Calculated properties

At the PBEsol level, the band of the bend of OH bonded to Si (mixed with the motion of the slab's own bonds; the higher in wavenumber of 2 such; 3 modes per cell) at the reacting site before the step Mo(CO)6 → Mo(CO)5* + CO on Q³ α-cristobalite SiO2(101) surface (4.9 SiOH nm⁻²) (A_cell = 1.6 nm²) (remark: not checked against measurements; rough, from few k-points) shows an IR intensity per cell summed over both in-plane directions of 250 km/mol.
At the PBEsol level, the band of the Si-Cl stretch of Cl bonded to Si (mixed with the motion of the slab's own bonds; 2 modes per cell) at the reacting site after the step SiH2Cl2(g) → SiH2Cl* + Cl* (at two bonded surface atoms (bare Si and bare Si)) on otherwise H-covered Si(110) (1.3 nm² cell) (remark: not checked against measurements; the product may have lower forms; rough, from few k-points) shows an IR intensity per cell summed over both in-plane directions of 64 km/mol.